First-principles data

crystal; symmetry; case; functional; remark; N(EF) [states/(eV atom)]
Mo1 Si2; I4/mmm, tetragonal; randomly distributed N interstitials, 12.2 defects per 100 lattice sites; r2SCAN on PBEsol geometries; not fully relaxed; 0.17